Simulation summary

Within r2SCAN on r2SCAN+rVV10 geometries, the reaction Si-N + CH3OH → Si-OCH3 + H-N of one molecule with one Si-N bond in amorphous SiBCN (hydrogen content 8 at.%, cell composition Si28B24N54C8H10) (at one 1.77 Å bond picked for a low transition state, with the attacked Si bonded to 3 N and 1 C, and the leaving N to 1 H, 1 B and 1 Si at angles of 108° and 146° to the bond) (remark: not checked against measurements; the glass is a bond-switching model; other bonds change too; this glass's gap and easiest reactions may be those of defects) is found to have an energy of the pre-reaction complex relative to the gas-phase molecule and the bare glass of 0.15 eV.
Within r2SCAN on r2SCAN+rVV10 geometries, the reaction As-Se + HF → As-F + H-Se of one molecule with one As-Se bond in amorphous As2Se3 (at one 2.4 Å bond picked as typical, with the attacked As bonded to 3 Se, and the leaving Se to 2 As at an angle of 106° to the bond) (remark: not checked against measurements; a learned potential made the glass) is found to have an energy of the pre-reaction complex relative to the gas-phase molecule and the bare glass of -0.19 eV.